{"formula": "CaRu2Sb2", "sg": "I4/mmm", "case": "on the lattice of LaRu2Sb2", "xc": "PET-OMat-S (machine-learned potential)", "lowest optical phonon at the zone centre (negative if imaginary) [cm⁻¹]": 95.47}
{"formula": "Cu2Pt3", "sg": "P-3m1", "xc": "EAM (force field)", "lowest optical phonon at the zone centre (negative if imaginary) [cm⁻¹]": 75.40}
{"formula": "HfTi2Li3", "sg": "P4/mmm", "xc": "r²SCAN", "lowest optical phonon at the zone centre (negative if imaginary) [cm⁻¹]": 81.06}
{"formula": "PdSe2", "sg": "P21/c", "case": "+2% biaxial strain in the (001) plane", "xc": "LDA", "lowest optical phonon at the zone centre (negative if imaginary) [cm⁻¹]": 55.82}
{"formula": "Sr2RuAlO6", "sg": "Fm-3m", "case": "+1.5% (001) biaxial strain", "xc": "HSE06", "remark": "not the ground state", "lowest optical phonon at the zone centre (negative if imaginary) [cm⁻¹]": -34.15}
{"formula": "ordered Cd0.25Zn0.75S0.5Te0.5", "sg": "Pm", "xc": "HSE06", "lowest optical phonon at the zone centre (negative if imaginary) [cm⁻¹]": 46.16}
{"formula": "Hf2CrMn3", "sg": "R-3m", "case": "+1.5% axial strain in the [1-100] direction", "xc": "MACE-MPA-0 (machine-learned potential)", "lowest optical phonon at the zone centre (negative if imaginary) [cm⁻¹]": 127.8}
{"formula": "Sr2BaAl", "sg": "P4mm", "case": "on the lattice of Sr2CaAl", "xc": "SevenNet-0 (machine-learned potential)", "remark": "doubtful: it relaxed to a cell whose proportions differ from the given one's by over 8%", "lowest optical phonon at the zone centre (negative if imaginary) [cm⁻¹]": 44.34}
{"formula": "V6WGe", "sg": "Pm-3", "xc": "HSE06", "lowest optical phonon at the zone centre (negative if imaginary) [cm⁻¹]": 111.9}
{"formula": "Zr3SSe5", "sg": "P3m1", "xc": "GFN1-xTB (tight binding)", "remark": "doubtful: it relaxed to a cell whose proportions differ from the given one's by over 8%", "lowest optical phonon at the zone centre (negative if imaginary) [cm⁻¹]": 18.60}
{"formula": "IrPt", "sg": "Pmma", "xc": "HSEsol", "lowest optical phonon at the zone centre (negative if imaginary) [cm⁻¹]": -29.06}
{"formula": "SnGe2Sb2Te6", "sg": "R3m", "case": "under 4 GPa", "xc": "rVV10", "lowest optical phonon at the zone centre (negative if imaginary) [cm⁻¹]": 32.27}